{"formula": "Bi2S3(100) [Pnma] deposited on PbTi3O7(100) [P2_1/m]", "xc": "r2SCAN+rVV10", "interfacial work of separation [J m-2]": 0.83, "smallest cross-interface atomic separation [Å]": 2.22, "interface dipole barrier [eV]": 1.12}
{"formula": "Ru(0001)/rutile-type GeO2(110)", "xc": "r2SCAN+rVV10", "interfacial distance [Å]": 1.91}
{"formula": "MoS2/ZrS3 van der Waals heterostructure", "xc": "r2SCAN+rVV10", "Eb [meV Å⁻²]": 17.44, "interlayer distance [Å]": 3.342, "interfacial dipole step ΔV [eV]": 0.049}
{"formula": "amorphous SiO2/largely crystalline HfO2 with an oxide layer of 50% Sc and 50% Tc", "xc": "r2SCAN with HSE06's opening", "remark": "a learned potential made the glass", "calculated slab Eg [eV]": 2.061}
{"formula": "amorphous SiO2/largely crystalline HfO2 with an oxide layer of 50% Sc and 50% Zr", "xc": "r2SCAN with HSE06's opening", "remark": "a learned potential made the glass", "calculated slab Eg [eV]": 5.053}
{"formula": "I-42d AgAlSe2(103) on I-42d AgInS2(103), fit 4", "xc": "r2SCAN+rVV10 with HSE06 band edges", "remark": "not checked against measurements", "VBM of AgAlSe2 relative to AgInS2 [eV]": 0.06, "CBM of AgAlSe2 relative to AgInS2 [eV]": 0.92}
{"formula": "RuAl(110) on Sr-ended SrZrO3(010) (orthorhombic perovskite structure)", "xc": "r2SCAN+rVV10", "interfacial distance [Å]": 2.40}
{"formula": "Fd-3m MgAl2O4(110) on Immm RbO(001)", "xc": "r2SCAN+rVV10 with HSE06 band edges", "VBM of MgAl2O4 relative to RbO [eV]": -3.92, "CBM of MgAl2O4 relative to RbO [eV]": -0.15}